Task: estimate the r²SCAN result for a neutral In interstitial (In_i) in rhombohedral CsK2InCl6 [R3] (supercell size: 40 atoms).
Answer: net spin moment of the cell 1 μB and largest spin moment on one atom 0.363 μB

Task: estimate the MACE-MPA-0 (machine-learned potential) result for the (11-20) surface of Mg2CdZnO4 [P3m1] (6.7 Å film).
Answer: surface energy 1.0 J/m2

Q: What does r2SCAN+D3(BJ) give for the (100) surface of In3Ga2As5 [C2] (14.0 Å film)?
A: The electron affinity is 3.6 eV.

Task: estimate the AM05 result for a neutral Ni antisite on the S site (Ni_S) in tetragonal FeNi2S4 [I41/amd] (supercell size: 28 atoms).
Answer: density of states within about 0.4 eV of the Fermi level 0.642 states/eV per atom, spin polarisation near the Fermi level -28.80 %, net spin moment of the cell 5.656 μB and largest spin moment on one atom 2.076 μB

Task: estimate the LDA result for the cubic PuRu (110) surface [Pm-3m] (7.0 Å thick layer) (remark: doubtful).
Answer: surface energy 1.4 J/m2

Task: estimate the r2SCAN+D3(BJ) result for monoclinic Sn2Ge2S3Se5 [Pm].
Answer: mean electron effective mass 0.46 m_e

Task: estimate the GGA-PBEsol result for the (100) surface of Ni3GeSi2 [P21/m] (11.4 Å film).
Answer: density of states within about 0.2 eV of the Fermi level 0.361 states/eV per atom

Q: What does GGA-PBEsol give for orthorhombic Nb2Ru2CN [Imma]?
A: The bulk modulus is 304 GPa.